DFT results

Crystal	Space group	Case	Method	Result
AlBiLa$_{2}$O$_{6}$	C2/m, no. 12	-	r2SCAN+rVV10	m$_{h}$* (harmonic average over directions) 1.963 m_e
NiH$_{2}$O$_{2}$	-	freestanding sheet	LDA+U	m$_{h}$* (harmonic average over directions) 1.065 m_e; largest single-site spin moment (m$_{max}$) 1.690 μ_B
ordered Sn$_{0.1}$Si$_{0.4}$Ge$_{0.5}$	I-4, no. 82	+0.8% uniaxial strain along [001]	GFN1-xTB (tight binding)	m$_{h}$* (harmonic average over directions) 0.166 m_e; energy relative to the unstrained structure 0.346 meV atom⁻¹; uniaxial stress (tension positive) 0.580 GPa
Zn$_{6}$S$_{5}$Se	P3m1, no. 156	-3% biaxial strain in the (0001) plane	GLLB-SC	m$_{h}$* (harmonic average over directions) 0.446 m_e